Task: estimate the HSE06 hybrid DFT result for the (010) surface of PtPd2Cu (space group Cmcm) (7.7 Å film).
Answer: theoretical energy band gap 0.00 eV

Q: What does r2SCAN meta-GGA give for HfSn3O8 (space group P2)?
A: The unit cell dimension a is 4.799 angstrom, the unit-cell parameter b is 5.730 angstrom and the lattice parameter c is 5.227 angstrom.

Q: What does r2SCAN+rVV10 give for MgNbRuAl (space group F-43m) (remark: doubtful: it includes the strain energy of another functional's geometry)?
A: The formation energy from the elements is -0.37 eV atom⁻¹.

Task: estimate the PBEsol+DMFT result for Ni3Fe (space group R-3m).
Answer: highest long-lived on-site d-electron moment in the paramagnetic (PM) phase 1.869 Bohr magnetons and largest instantaneous d-shell moment m_inst 2.409 Bohr magnetons

Q: What does HSE06 hybrid DFT give for a neutral O interstitial in WCr4 (space group I4/m) (25-atom cell)?
A: The electronic density of states near the Fermi level (within about 0.4 eV) is 0.501 states/eV per atom.

Task: estimate the HSE06 hybrid DFT result for Rb3CoH6 (space group Fm-3m).
Answer: theoretical widest band gap in the vicinity of the Fermi level 4.537 eV and theoretical gap between the highest occupied and lowest unoccupied levels 4.537 eV

Q: What does WC give for the (010) surface of TaMn2Co3 (space group Cmmm) (18.5 Å film)?
A: The electronic density of states near the Fermi level (within about 0.2 eV) is 0.617 states/eV per atom, the spin polarization near the Fermi level is 23.49 % and the maximum atom-resolved spin moment is 3.395 Bohr magnetons.

Task: estimate the DFT (PBEsol) result for a (110) slab of Sr3BeN2O (space group P4/mmm) (thickness t = 5.3 Å).
Answer: γ_surf 0.56 J m⁻²

Task: estimate the r2SCAN meta-GGA result for a (11-20) slab of Sc2GeTe (space group R3m) (thickness t = 5.9 Å) (remark: doubtful: so small a gap may close between the k-points).
Answer: theoretical energy band gap 0.04 eV

Experiment gives Mg2GeO4 (spinel, Fd-3m) an optical gap of 5.1 eV (film, spectroscopic ellipsometry).
Task: estimate the evGW0@r2SCAN result for the point defect Si(O) in spinel magnesium orthogermanate (1-in-32 replacement).
Answer: theoretical widest band gap in the vicinity of the Fermi level 2.785 eV and theoretical gap between the highest occupied and lowest unoccupied levels 2.785 eV

Q: What does HSE06 hybrid DFT give for the point defect Si(C) in Sr2IrAuC (space group P4/mmm) (1-in-6 replacement)?
A: The energy of substitution is 0.85 eV.

Q: What does BEEF-vdW give for the point defect Sr(Ti) in CsCl-type TiRu (1-in-16 replacement) (remark: doubtful: it includes the strain energy of another functional's geometry)?
A: The energy of substitution is 4.57 eV.

Q: What does HISS give for ZrTi2MoN2 (space group P2/m)?
A: The electronic density of states near the Fermi level (within about 0.4 eV) is 0.307 states/eV per atom.

Q: What does r2SCAN+rVV10 give for Co4Pt3 (space group I4/mmm)?
A: The electronic density of states near the Fermi level (within about 0.2 eV) is 0.791 states/eV per atom, the spin polarization near the Fermi level is -61.73 % and the maximum atom-resolved spin moment is 2.079 Bohr magnetons.

Q: What does r2SCAN meta-GGA give for Co2Hf3Ge4 (space group C2/m) (remark: without LO-TO splitting)?
A: The highest Γ-point phonon frequency is 311 cm-1.

Task: estimate the DFT (PBEsol) result for Sr3AsSb (space group Pmmn).
Answer: transverse acoustic velocity v_T in polycrystalline form 2.166 km s⁻¹ and Debye temperature Θ_D from the average sound velocity 219.9 K